TiO2 in the rutile structure, (001) film, -2% biaxial strain, space group P42/mnm, ideal rutile axes with a ≤ b / PBEsol on r2SCAN+rVV10 geometries (remark: not checked against measurements) / average Born effective charge of Ti along the a axis 6.51 e / average Ti Born charge Z* parallel to b 6.51 e / average Born effective charge of Ti along the c axis 7.53 e / average Born effective charge of O along the a axis -3.25 e / average O Born charge Z* parallel to b -3.25 e / average Born effective charge of O along the c axis -3.77 e
bare tungsten(110), reaction HfCp(NMe2)3 → C11H22HfN3* + H* (by C-H scission; HfCp(NMe2)3 = (cyclopentadienyl)tris(dimethylamido)hafnium) at a full inhibitor layer of hexafluoroacetylacetone (enol) (bound by Hhfac → C5HO2F6* + ½ H2; 2.0 per nm²), lateral cell area 1.48 nm², under 10 Pa of gas / transition-state theory on r2SCAN+rVV10 (remark: not checked against measurements; a product has no bond to the surface, and might desorb; assumes that the H is carried off; with estimated vibrations) / log10 of the net rate per site in s⁻¹ at 150 °C, ignoring competing reactions 1.0 / log10 of the net rate per site in s⁻¹ at 250 °C, ignoring competing reactions -0.5 / log10 of the net rate per site in s⁻¹ at 350 °C, ignoring competing reactions -1.6
a-In–Ga–Zn–O with cation ratio In:Ga:Zn = 4:1:1, Ga atom (bonded to 4 O; 3.72 Å from the defect) at an O vacancy (charge +2; the missing O was bonded to 3 In and 1 Zn; nearest metals In at 2.4 Å, In at 2.4 Å, In at 2.5 Å, Zn at 2.5 Å and Zn at 3.2 Å) / HSE06 on r2SCAN geometries (remark: such values missed their lab check; a learned potential made the glass) / ⁷¹Ga quadrupole coupling constant (C_Q) -20.4 MHz
amorphous SiO2 with 4.1 Si-CH3 per nm², etch step (*O)3Si(CH3) + HF(g) → (*O)3SiF + CH4(g) (HF replacing CH3), Si site, starting bonds (Å): O 1.62, O 1.64, O 1.67, C 1.85, cell 1.45 nm² / transition-state theory on HSE06-D3(BJ)//r2SCAN+rVV10 (remark: r2SCAN+rVV10 missed its lab check on barriers; may include the release of crowding strain; one patch of a glass that a learned potential made; one site of one small amorphous model) / log10 of the reaction rate per free site (s⁻¹) from the gas at 1 Torr and 25 °C -22.6 / log10 of the reaction rate per free site (s⁻¹) from the gas at 1 Torr and 250 °C -12.0 / log10 of the reaction rate per free site (s⁻¹) from the gas at 1 Torr and 600 °C -6.3 / lg(k/s⁻¹) at 25 °C, reactant already adsorbed -19.2 / lg(k/s⁻¹) at 250 °C, reactant already adsorbed -6.0 / lg(k/s⁻¹) at 600 °C, reactant already adsorbed 0.9
hydrogen atom transfer from adsorbed cyclo[CH2CH2CHCHCH] to the Al/Ni-terminated NiAl(110) surface to leave adsorbed cyclopentadiene / optB88-vdW//rev-vdW-DF2 (remark: not checked against measurements) / reaction energy with each species adsorbed separately 0.17 eV
Al- and Nb-codoped o-HfO2 (Pca2₁), Al at 3.12% and Nb at 3.12% of the cation sublattice, zero stress, single Hf30AlNbO64 SQS, homogeneous polarization switching via Pbcm, O ions crossing the cation planes / HSE06 on r2SCAN+rVV10 geometries (remark: not checked against measurements) / ferroelectric switching barrier 191.3 meV per formula unit
a-InGaZnO4 obtained at a quenching rate of 270 K ps⁻¹, Ga atom (bonded to 5 O; to 4 O without the defect; 2.42 Å from the defect) at an O vacancy holding one H (charge -1; as H on metal; the missing O was bonded to 2 In and 2 Ga; nearest metals Ga at 2.1 Å, In at 2.4 Å, Ga at 2.4 Å, In at 2.8 Å and In at 3.2 Å) / LAK on r2SCAN geometries (remark: such values missed their lab check; a learned potential made the glass; it may ionize in a larger cell; metals trap two of the electrons, and in HSE06 such forms are almost never as stable as charge +1; includes a lasting rearrangement of the glass) / ⁷¹Ga quadrupole coupling constant (C_Q) 21.1 MHz
Al(N(CH3)2)2(CH3) adsorbed on Al-terminated γ-TiAl(110) / RPBE//rev-vdW-DF2 (remark: the same calculation in rev-vdW-DF2 missed its lab check on binding energies) / adsorption Gibbs free energy ΔG_ads(T, p) at T = 200 °C and p = 10 Pa, harmonic approximation 0.45 eV / adsorption Gibbs free energy ΔG_ads(T, p) at T = 300 °C and p = 10 Pa, harmonic approximation 0.78 eV / adsorption Gibbs free energy ΔG_ads(T, p) at T = 400 °C and p = 10 Pa, harmonic approximation 1.11 eV